Simulation summary

r2SCAN run on thortveitite (scandium disilicate), (110) face, outermost layer 2 O, subsurface Sc, from the bulk band edges finished: electron affinity = 2.95 eV
HSE06 run on Ag3PS4 (Pmn21), (100) surface, ending in AgS over AgPS2, from the bulk band edges finished: electron affinity = 3.82 eV
HSE06 run on Cu3In3SiSe8 (P-4, #81), (100) face, outermost layer a half layer of CuIn2, subsurface 2 Se, from the bulk band edges finished: electron affinity = 4.41 eV
r²SCAN+rVV10 run on ordered Hg0.5Cd0.5Te (P3m1, #156), (10-12) face, outermost layer a half layer of Cd, subsurface Te, from the bulk band edges finished: electron affinity = 5.24 eV
HSE06 run on C7H6NNaO3S2 (P212121, #19), (012) face, outermost layer H, subsurface H, H and NaHOS, from the bulk band edges finished: electron affinity = 2.75 eV
r²SCAN+rVV10 run on AgIn3As2S2 (P-4m2, #115), (112) face, outermost layer S (out of AsS), subsurface In, As (out of AsS) and AgIn, from the bulk band edges finished: electron affinity = 5.52 eV
r²SCAN+U run on TaVO4 (P2/c, #13), (010) face, outermost layer 2 O, subsurface V, from the bulk band edges finished: electron affinity = 4.14 eV
HSE06 run on CaAl2Si2-type BaMg2As2, (10-11) face, outermost layer Mg, subsurface As, from the bulk band edges finished: electron affinity = 2.24 eV
r2SCAN run on BaVO2(AsO4) (P21/c, #14), (011) face, outermost layer O, subsurface O and BaAs, from the bulk band edges finished: electron affinity = 4.42 eV
HSE06 run on La5Nb2O12 (C2/m, #12), (100) face, outermost layer 2 La, subsurface 4 O, from the bulk band edges (remark: The ionisation energy lies outside the usual range, so it may be wrong) finished: electron affinity = 0.21 eV
HSE06 run on Sm2Ta2O7Cl2 (C2/m, #12), (001) face, outermost layer a half layer of O, subsurface Cl, from the bulk band edges (remark: 4f levels left out) finished: electron affinity = 4.86 eV
HSE06 run on Sr6Rh5O15 (R32, #155), (10-11) face, outermost layer a half layer of O, subsurface Sr, from the bulk band edges finished: electron affinity = 3.13 eV
r²SCAN+rVV10 run on Sb2SeS2 (Pnma), (010) surface, ending in Sb2SeS2 over Sb2SeS2, from the bulk band edges finished: electron affinity = 4.06 eV
r2SCAN run on Ge3N4 (I-43d), (100) surface, ending in half a plane of N over Ge, from the bulk band edges finished: electron affinity = 3.78 eV
HSE06 run on ordered Mg0.5Cd0.5GeAs2 (I-4, #82), (001) face, outermost layer a half layer of As, subsurface CdGe, from the bulk band edges finished: electron affinity = 4.29 eV
r2SCAN run on LuMoO4Br (P-1, #2), (001) face, outermost layer O, subsurface Br and Mo, from the bulk band edges finished: electron affinity = 5.65 eV